With PBE, we obtain for orthorhombic NiSi3P4 in Fmm2 a crystallographic density D_x of 3.13 g cm⁻³, an energy above the convex hull of competing phases of 39 meV per atom, an atomisation energy per atom of 4.27 eV per atom and an electronic density of states at the Fermi level N(E_F) of 0.10 per eV per atom. Calculations on tetragonal Hf2GeH in I4/mcm with r²SCAN yield a crystallographic density D_x of 12.10 g cm⁻³, an energy above the convex hull of competing phases of -45 meV per atom, an atomisation energy per atom of 5.45 eV per atom and an electronic density of states at the Fermi level N(E_F) of 0.30 per eV per atom.